{"compound": "Ti3TaFe2NiIrAs4", "space_group": "P2, monoclinic", "method": "DFT (r2SCAN)", "calculated bandgap [eV]": 0.79}
{"compound": "In6MoO12", "space_group": "R-3", "method": "hybrid DFT (HSE06)", "calculated bandgap [eV]": 3.74}
{"compound": "β-Mg3As2", "space_group": "P-3m1", "experiment": "Mg3As2 (cubic, Ia-3): band gap = 2.6 eV", "method": "hybrid DFT (HSE06)", "calculated bandgap [eV]": 1.53}
{"compound": "C8F", "space_group": "P-6m2, hexagonal", "method": "DFT (r2SCAN)", "calculated bandgap [eV]": 0.00}
{"compound": "ScMo2S4Cl3", "space_group": "P312", "system": "start: r²SCAN", "method": "GW (G₀W₀@r2SCAN)", "calculated bandgap [eV]": 2.02}
{"compound": "LaMg5Sb9Se9S11", "space_group": "Cm, monoclinic", "method": "DFT (r2SCAN)", "calculated bandgap [eV]": 1.56}
{"compound": "PtSe2", "space_group": "P63/m", "experiment": "PtSe2 (1T, P-3m1): band gap = 0.62 eV (film, bilayer, scanning tunneling spectroscopy)", "method": "hybrid DFT (HSE06)", "calculated bandgap [eV]": 0.63}
{"compound": "Pt2SiS6", "space_group": "R-3, rhombohedral", "method": "r2SCAN+rVV10", "calculated bandgap [eV]": 1.52}
{"compound": "Cu2Ti3Nb2O12", "space_group": "P-1, triclinic", "method": "DD-r2SCANH with spin-orbit coupling", "calculated bandgap [eV]": 2.26}
{"compound": "Sn17Ge2", "space_group": "P1, triclinic", "method": "HSEsol", "calculated bandgap [eV]": 0.19}
{"compound": "Ba16GeO17", "space_group": "P2_1/m, monoclinic", "method": "DD-r2SCANH with spin-orbit coupling", "calculated bandgap [eV]": 2.38}
{"compound": "La2Be2SiO7", "space_group": "P-421m", "method": "hybrid DFT (HSE06)", "calculated bandgap [eV]": 6.61}
{"compound": "Ge3W4Se3S8", "space_group": "P3", "method": "hybrid DFT (HSE06)", "calculated bandgap [eV]": 1.60}
{"compound": "MgS5", "space_group": "P4_2, tetragonal", "method": "hybrid DFT (HSE06)", "calculated bandgap [eV]": 2.95}
{"compound": "TlMg2SbO6", "space_group": "R-3, rhombohedral", "method": "hybrid DFT (HSE06)", "calculated bandgap [eV]": 3.12}
{"compound": "Pb4Al6O12Te", "space_group": "I-43m", "method": "DFT (r2SCAN)", "calculated bandgap [eV]": 2.74}
{"compound": "SnO", "space_group": "P31c, trigonal", "experiment": "SnO (P4/nmm): band gap = 0.7 eV (indirect, optical absorption)", "method": "TASK", "calculated bandgap [eV]": 2.97}
{"compound": "MnAlSi", "space_group": "I4mm", "method": "hybrid DFT (HSE06)", "calculated bandgap [eV]": 2.04}
{"compound": "CdBe4Te5", "space_group": "I-4m2, tetragonal", "method": "hybrid DFT (HSE06)", "calculated bandgap [eV]": 2.50}
{"compound": "LiCuIn2Te4", "space_group": "I-42m, tetragonal", "method": "r2SCAN+rVV10", "calculated bandgap [eV]": 0.70}
{"compound": "willemite-type Zn2GeO4", "experiment": "band gap = 4.6 eV (willemite)", "method": "hybrid DFT (HSE06)", "calculated bandgap [eV]": 4.05}
{"compound": "Li2CaSnGeTe4", "space_group": "Cm, monoclinic", "method": "HSEsol", "calculated bandgap [eV]": 1.18}
{"compound": "Be3Al2Th3O12", "space_group": "Ia-3d, cubic", "method": "hybrid DFT (HSE06)", "calculated bandgap [eV]": 4.54}
{"compound": "KGaTe2", "space_group": "I4/mcm", "method": "GW (G₀W₀@r2SCAN)", "calculated bandgap [eV]": 1.84}